Task: estimate the DFT-PBE result for Ba3HfTi2O9 in P4mm (-1.2% biaxial strain in the (001) plane).
Answer: calculated VBM–CBM gap 1.77 eV

Task: estimate the DFT-PBEsol result for Mn$_{6}$RuPtN$_{2}$ in P4/mmm (+1.5% equibiaxial strain in (001)) (remark: doubtful).
Answer: density of states within about 0.2 eV of the Fermi energy 0.801 states/eV per atom, spin polarisation of the electronic states near the Fermi level 17.15 %, highest spin magnetic moment among all atomic sites 3.079 μB, E$_{strain}$ 4.416 meV per atom and average in-plane stress (tensile positive) 4.847 GPa

Task: estimate the rigid-ion Morse (force field) result for SnSiO$_{4}$ in Cmmm.
Answer: mean atomic volume 10.1 A^3/atom

Task: estimate the DFT (r2SCAN) result for Au$_{3}$Pb in Fm$\bar{3}$m.
Answer: density of states within about 0.2 eV of the Fermi energy 0.265 states/eV per atom and mean Fermi speed 10.50 10⁵ m/s